Calculations on zinc-blende GaN with the Wannier-Mott model (on r²SCAN's masses and permittivity) (remark: by the Wannier-Mott model) yield a calculated binding energy of the exciton that the optical gap counts of 0.05 eV.
Calculations on ordered Cd0.5Zn0.5Se in P-4m2, No. 115 with the Wannier-Mott model (on r²SCAN's masses and permittivity) (remark: by the Wannier-Mott model) yield a calculated binding energy of the exciton that the optical gap counts of 0.02 eV.
With the Wannier-Mott model (on r²SCAN's masses and permittivity), we obtain for thorium tin oxide (Th5SnO12) in Pca2_1, No. 29 (remark: by the Wannier-Mott model) a calculated binding energy of the exciton that the optical gap counts of 0.34 eV.
With the Wannier-Mott model (on r²SCAN's masses and permittivity), we obtain for thallium tantalum niobium oxide (Tl2Ta3NbO11) in C2/c, No. 15 (remark: by the Wannier-Mott model) a calculated binding energy of the exciton that the optical gap counts of 0.20 eV.
Calculations on RuC in F-43m with the Wannier-Mott model (on r²SCAN's masses and permittivity) (remark: by the Wannier-Mott model) yield a calculated binding energy of the exciton that the optical gap counts of 0.00 eV.
With the Wannier-Mott model (on r²SCAN's masses and permittivity), we obtain for Al2GeTe in I-42d, No. 122 (remark: by the Wannier-Mott model) a calculated binding energy of the exciton that the optical gap counts of 0.02 eV.
Calculations on MoB2S4 in P3m1, No. 156 with the Wannier-Mott model (on r²SCAN's masses and permittivity) (remark: by the Wannier-Mott model) yield a calculated binding energy of the exciton that the optical gap counts of 0.11 eV.